Simulation summary

the reaction H2O* → OH* + H* on Al/Ir-terminated IrAl(110) by harmonic transition-state theory on r²SCAN+rVV10//rev-vdW-DF2 (remark: the same calculation in rev-vdW-DF2 missed its lab check on barriers) → log10 of the forward rate constant in s⁻¹ (200 °C) 8.1, log10 of the forward rate constant in s⁻¹ (300 °C) 8.8, log10 of the forward rate constant in s⁻¹ (400 °C) 9.3, log10 of the backward rate constant in s⁻¹ (300 °C, per site at unit coverages) 1.8, log10 of the reaction probability per collision from the gas (300 °C) -1.0